PET-MAD-S 1.6 (machine-learned potential) gives ordered Si0.5Ge0.5 [#38] an atomic volume of 21.4 Å^3/atom. PET-MAD-S 1.6 (machine-learned potential) predicts that PbGe6Si [#156] has an atomic volume of 24.8 Å^3/atom.